First-principles data

Au2BaS4Sn(010) surface (I222) (11.5 Å film) was studied in HSE06 hybrid DFT, where its average nearest-neighbour interatomic distance equals 2.447 Å, its film thickness t from the outermost nuclear positions equals 10.83 Å and its smallest interatomic separation equals 2.317 Å.
Mo substituting for V in Cd2InVAs4 (I-4) (1 in 4) was studied in DFT (PBEsol), where its energy of substitution equals 0.70 eV.
Within r2SCAN meta-GGA, Ag4Zr (I4/m) is found to have a formation energy of -0.02 eV/atom.
Al4CuNi2Pt (C2/m) was studied in r2SCAN meta-GGA (remark: doubtful: the k-mesh, or the interpolation on it, may be too coarse), where its length of lattice vector a equals 7.207 Å, its lattice constant b equals 4.153 Å and its c-axis lattice parameter equals 7.217 Å.
Within r2SCAN meta-GGA, the point defect C_N in Ba4BrFN2 (R-3m) (1 in 8) (remark: doubtful) is found to have a maximum atom-resolved spin moment of 0.679 μB.
Within r2SCAN meta-GGA, the point defect Pt_Ni (next to 4 Cu and 8 Ni) in Co3CuNi4 (P4mm) (12.5% Pt) is found to have a mean density of states in a window of roughly ±0.4 eV centred on E_F of 0.911 states/eV per atom, a DOS spin polarization near E_F of -67.37 %, a total spin magnetic moment of the cell of 16.56 μB and a maximum atom-resolved spin moment of 1.986 μB.
Y5Ag (P4/mmm) was studied in HSE06 hybrid DFT, where its mean density of states in a window of roughly ±0.2 eV centred on E_F equals 1.280 states/eV per atom.
The point defect C_i^{0} in Bi3In4 (R-3) (28-atom cell, In-rich) was studied in DFT-LDA (remark: doubtful: it includes the strain energy of another functional's geometry), where its E_f equals 3.02 eV.
The (001) surface of Rh2Pd13 (P-1) (7.6 Å film) was studied in DFT (PBEsol), where its net magnetization equals 0.31 μB per atom.
The point defect Al_Co (site 2 of 2) in Co2B2O5 (cobalt pyroborate) (P-1) (1 in 8) was studied in N12, where its total spin magnetic moment of the cell equals 20 μB and its maximum atom-resolved spin moment equals 2.541 μB.
Within DFT (PBEsol), the point defect Ga_Si (5-fold site) in Ca2Pd4Si3Sn (P-4m2) (1 in 12) is found to have a mean density of states in a window of roughly ±0.4 eV centred on E_F of 0.474 states/eV per atom.
A sheet of VSn2S2Se4 (Cm) (1 layer) was studied in HSE06+D3(BJ), where its net magnetization equals 0.11 μB per atom.
BiHfMg(100) surface (P4/nmm) (4.3 Å film) was studied in DFT-LDA, where its mean density of states in a window of roughly ±0.2 eV centred on E_F equals 1.434 states/eV per atom.
Within DFT-LDA, a 2D slab of HfPt3Se8 (C2/m) (2 layers) is found to have a calculated min. direct gap of 0.562 eV.
Within PET-OMat-S (machine-learned potential), vanadium on the Ge site in chalcopyrite cadmium germanium diphosphide (I-42d) (1 in 8) is found to have an energy of substitution of 0.19 eV.
Within DFT (PBEsol), the point defect Pd_Al in FeAl (iron monoaluminide) (Pm-3m) (1 in 16) is found to have a mean density of states in a window of roughly ±0.4 eV centred on E_F of 1.190 states/eV per atom, a DOS spin polarization near E_F of -50.43 %, a total spin magnetic moment of the cell of 9.993 μB and a maximum atom-resolved spin moment of 0.753 μB.
Within r2SCAN meta-GGA, Ca substituting for Li in ferroelectric LiTaO3 (R3c) (1 in 8) (remark: doubtful) is found to have a total spin magnetic moment of the cell of 0.214 μB and a maximum atom-resolved spin moment of 0.048 μB.
Cu4P2Y(001) surface (P4_2/mnm) (7.5 Å film) was studied in r2SCAN meta-GGA, where its mean density of states in a window of roughly ±0.2 eV centred on E_F equals 0.272 states/eV per atom.
Within WC, Co3Ni3W2(10-10) surface (R32) (9.7 Å film) is found to have a work function of 4.44 eV.
The point defect V_Sc^{0} in Ga2ScY2 (P4/mbm) (30-atom cell, from the pure elements) was studied in HSE06 hybrid DFT (remark: doubtful: it includes the strain energy of another functional's geometry), where its E_f equals 2.43 eV.
Within r2SCAN meta-GGA, AlNZr3(110) surface (Cmcm) (9.6 Å film) is found to have a work function of 3.27 eV.
Within HSE06 hybrid DFT, a neutral S vacancy (site 4 of 5) in a sheet of W3Mo2S10 (30-atom cell) is found to have a separation of the outermost nuclei along the surface normal of 3.254 Å, an average outward breathing displacement of the defect's nearest neighbours of -0.003 Å and a maximum change in position of a host atom of 0.118 Å.
Within r2SCAN meta-GGA, CGe6Si(11-20) surface (R3m) (3.8 Å film) is found to have an average nearest-neighbour interatomic distance of 2.186 Å, a film thickness t from the outermost nuclear positions of 2.867 Å and a smallest interatomic separation of 1.805 Å.
Within PET-OMat-S (machine-learned potential), Al2NiRh (Fm-3m) is found to have a G_Hill of 38.49 GPa, a Young's modulus (Voigt–Reuss–Hill average) of 107.4 GPa, a C11 of 177.8 GPa, a C12 of 167.0 GPa, a C44 of 103.7 GPa and a Poisson's ratio (Voigt–Reuss–Hill average) of 0.395.